DFT results

r2SCAN meta-GGA gives B20 RhSi [#198] a CIELAB lightness of 72, a colour parameter a* of -3, a colour coordinate b* of -5 and a C* (CIELAB color) of 6.
r2SCAN meta-GGA gives BaAgAu₄ intermetallic [#216] a ħω_p of 4.20 eV, an rms band velocity at the Fermi level of 5.74 ×10⁵ m/s and a ρλ of 18.8 ×10⁻¹⁶ Ω m².
r2SCAN meta-GGA gives YNiRhGa2 [P4/nmm] a theoretical bandgap energy of 0.00 eV.
r2SCAN meta-GGA gives NaGeSbO₅ [#33] an electron density-of-states effective mass of 0.39 m_0, an effective density of states at the conduction band edge at 300 K of 6.2e+18 cm^-3, an energy separation between the two lowest conduction bands of 0.92 eV, a valence-band hole effective mass of 11 m_0, a mh* (DOS) of 15 m_0 and an effective valence band density of states (300 K) of 1.5e+21 cm^-3.